First-principles data

* Pd2Pb3 [P63/mmc]: MS0 density of states within about 0.2 eV of the Fermi level 0.361 states/eV per atom
* Cu2NiAl3 [P4/mmm]: WC density of states within about 0.2 eV of the Fermi level 0.212 states/eV per atom
* Ta2B [I4/mcm], (001) plane strained biaxially by +4.5%: HSE06 density of states within about 0.2 eV of the Fermi level 0.374 states/eV per atom
* ordered YZrSe1.5S1.5 [Pm]: r2SCAN+SOC (remark: doubtful) density of states within about 0.2 eV of the Fermi level 0.267 states/eV per atom
* Ta5Cr4 [I4/mmm]: OFR2 density of states within about 0.2 eV of the Fermi level 0.892 states/eV per atom
* MnTe2 [Cmce]: rev-vdW-DF2 density of states within about 0.2 eV of the Fermi level 0.731 states/eV per atom, spin polarisation near the Fermi level -18.17 %, largest spin moment on one atom 2.881 μB, magnetocrystalline anisotropy (positive for an easy axis) 0.709 meV/atom, magnetocrystalline anisotropy per volume (positive for an easy axis) 4.432 MJ/m³, orbital moment of the most magnetic element 0.072 μB; vs observed: MnTe2 (pyrite, Pa-3): ordered moment 5 μB (for Mn)
* hexagonal C40 TiSi2, (10-10) plane strained biaxially by +1%: r2SCAN density of states within about 0.2 eV of the Fermi level 0.374 states/eV per atom, energy relative to the unstrained cell 3.387 meV/atom, mean in-plane stress, positive in tension 3.886 GPa
* TiNiCu2 [P21/m], (001) plane strained biaxially by +1%, remaining dimensions unchanged: SG4 density of states within about 0.2 eV of the Fermi level 0.690 states/eV per atom
* Co2Au2GaSb [P-6m2]: PBEsol density of states within about 0.2 eV of the Fermi level 0.773 states/eV per atom
* Co6PdNi [Pmm2]: r2SCAN-L density of states within about 0.2 eV of the Fermi level 0.907 states/eV per atom, spin polarisation near the Fermi level -70.22 %, largest spin moment on one atom 1.773 μB
* USbBi [P4/nmm], (100) plane strained biaxially by +2.4%: PBEsol density of states within about 0.2 eV of the Fermi level 2.592 states/eV per atom, spin polarisation near the Fermi level 85.02 %, largest spin moment on one atom 1.956 μB, energy relative to the unstrained cell 7.444 meV/atom, mean in-plane stress, positive in tension 2.013 GPa
* TaFe4Hg [F-43m], on the lattice of TaFe4Zn: HISS density of states within about 0.2 eV of the Fermi level 0.423 states/eV per atom, spin polarisation near the Fermi level -30.75 %, largest spin moment on one atom 3.064 μB